DFT results

At the DFT (LDA) level, AuMo2Pt [Cmmm] shows a theoretical band gap of 0.0 eV.

At the HISS+SOC level, GeNa2Te4Zn [I-4] shows a theoretical band gap of 1.9 eV.

According to EAM (force field), B2 AlPd (ε_biax = +1.2% in the (001) plane) (remark: without LO-TO splitting) has a maximum zone-center phonon frequency (no LO-TO splitting) of 236 cm⁻¹.

At the PET-OMAD-S (machine-learned potential) level, TiO2(B) [C2/m] (+1% uniaxial strain along [001]) shows an energy relative to the unstrained structure of 0.704 meV/atom and a uniaxial stress (tension positive) of 1.941 GPa.

At the v2-sregTM level, RuCoPbO6 [P312] (at 4 GPa) shows a net magnetic moment μ of 0.3 μB/atom.

According to r2SCANh, Se2Te [R-3m] (+1.5% axial strain along [1-100] at fixed cross-section) (remark: doubtful) has a theoretical direct band gap of 0.529 eV.

At the PET-OMAD-S+D3(BJ) (machine-learned potential) level, Hg3SeTe2 [Imm2] shows a volume per atom of 31 Å3/atom.

At the DFT-HSE06 level, ordered ZnSn0.25Ge0.75N2 [P1] shows a highest Gamma-point phonon wavenumber of the calculated cell of 781.5 cm⁻¹ and a ZnGeN2–ZnSnN2 mixing energy (Pna21 endmembers as reference) of 10.99 meV/atom.